Calculated properties

With PET-MAD-S 1.6 (machine-learned potential), we obtain for Mg6Si2NF in Fm-3m (-0.8% biaxial strain in the (111) plane) an energy relative to the unstrained cell of 0.992 meV/atom and a mean in-plane stress, positive in tension of -1.317 GPa. Calculations on TeI4 in I4_1/amd, #141 (+1.5% uniaxial strain parallel to [001]) with PBE0@PBE yield a computed smallest direct gap of 3.122 eV. Calculations on Ir3AgCu4 in Pmm2, #25 with SG4 yield an energy of formation of 0.18 eV/atom. Calculations on Ag6Pd2Sn3Sb in Pmm2 with PBEsol yield an energy of formation of 0.13 eV/atom. Calculations on CaTeO3 in P2_1/c, #14 with evGW@r²SCAN yield a computed smallest direct gap of 5.783 eV. With EV93, we obtain for MgScAlHfO6 in R3, #146 (in the unit cell of MgAlGaHfO6) a computed smallest direct gap of 5.008 eV. With PET-OMat-S (machine-learned potential), we obtain for Pb3Mg5S8 in P3m1 a volume of 27.3 Å³/atom. Calculations on Li2HgBr4 in I-4, #82 with HSE06 yield a computed band gap of 3.70 eV. Calculations on ordered Hf0.75Zr0.25O2 in R-3m, #166 with PBEsol yield an energy of formation of -3.59 eV/atom. With PBEsol+DMFT, we obtain for V5Te2 in I4/mmm, #139 a largest lasting moment of a d shell in the paramagnet of 0.352 μB, a largest instantaneous moment of a d shell of 1.952 μB and a mass enhancement of the quasiparticles of 1.326. With HSE06, we obtain for MgLa3N in Pmmm, #47 a volume of 28.4 Å³/atom. With r2SCAN, we obtain for CuAg5Sn2 in Pm (-1% uniaxial strain along [001]) a volume of 18.0 Å³/atom. Calculations on CuSnBi in P-43m with PET-OMat-S (machine-learned potential) yield a lowest optical phonon at the zone centre (negative if imaginary) of 37.11 cm⁻¹. Calculations on Y2FeAl4Ge2 in I4/mmm with SevenNet-0 (machine-learned potential) yield a bulk modulus of 87 GPa. Calculations on Co2Al3 in I4/mmm, #139 with EAM (force field) (remark: doubtful: it relaxed to a cell whose proportions differ from the given one's by over 8%) yield a volume of 12.0 Å³/atom. With AM05, we obtain for Pb6SSeTe4 in Cm (remark: doubtful: it includes the strain energy of another functional's geometry) an energy of formation of -0.40 eV/atom. Calculations on Hg3CdS4 in P-43m with HSE06 yield a computed band gap of 0.80 eV. Calculations on B6P3BiSb2 in P3m1, #156 with MACE-MPA-0 (machine-learned potential) yield an energy of formation of 0.23 eV/atom. With PBEsol, we obtain for Sc3GaAl3P7 in R3m a volume of 22.4 Å³/atom. Calculations on Cu2AuSn in P4/mmm, #123 with rVV10 yield a density of states within about 0.2 eV of the Fermi level of 0.305 states/eV per atom and a mean Fermi velocity of 10.45 10⁵ m/s. With SevenNet-0 (machine-learned potential), we obtain for BaPdCuGa in R3m, #160 an elastic constant C44 of 11.67 GPa, a Poisson's ratio (Hill average) of 0.345, a longitudinal speed of sound in a polycrystal of 3.349 km/s, a transverse speed of sound in a polycrystal of 1.629 km/s and an elastic Debye temperature of 189.7 K. Calculations on BeCu4S5 in R3m, #160 with r2SCAN yield a density of 4.220 g/cm³, a mean distance to the nearest neighbour of 2.196 Å, a lattice constant a of 3.578 Å, a lattice constant c of 45.09 Å and a mean distance from the Cu site to its 4 nearest neighbours of 2.230 Å. Calculations on SrYF5 in C2/c, #15 with PET-MAD-S 1.6 (machine-learned potential) yield an energy of formation of -4.42 eV/atom. Calculations on Fe14CoNi in I4/mmm with SCAN+rVV10 yield a computed band gap of 0.00 eV.